[RPBE//r2SCAN+rVV10] fluorinated wurtzite ZnO(10-10), with 11.9 F per nm², ligand transfer F* + B(NMe2)3 → NMe2* + BF(NMe2)2, which hands NMe2 to a top Zn atom (originally bonded to 4 F and 1 O), 1.34 nm² cell (remark: r2SCAN+rVV10 missed its lab check on barriers; a structure isn't fully relaxed; its electronic state is in doubt; other bonds change too; the path was followed in a higher electronic state; the surface is metastable, as it has a lower form): energy barrier from the adsorbed state = 1.76 eV, transition state energy with respect to the separated reactants = 2.01 eV, reverse reaction barrier with the products still adsorbed = 1.41 eV
[PBEsol on r2SCAN+rVV10 geometries] a shorted capacitor of polar (Pca21) Hf0.5Zr0.5O2 (001) between O-ended IrO2(100) electrodes, 8 cation planes thick, ordered alloy, rutile IrO2 strained to fit the film, abrupt single-domain model, polarization counted from cubic fluorite, with 1/2 N added for each outermost cation at its top interface (remark: not checked against measurements; an electrode reconstructed): ΔΦ_Bn (mean of top and bottom interfaces, up minus down polarization) = 0.80 eV, areal energy difference ΔE/A (polarised up minus polarised down) = -0.23 J/m^2
[rev-vdW-DF2] sublimation 1/2 Bi2(Et)4(s) → BiC4H10(g), molecular solid, P21/c, 2 f.u. per primitive cell (remark: this method missed its lab check on differences between like compounds): zero-point energy change on sublimation = -3.3 kJ/mol
[ωB97M-V//ωB97X-D3(BJ)] gas-phase dissociation BMe3(NHMe2) → BMe3 + HNMe2 (remark: not checked against measurements): D_0 = 0.73 eV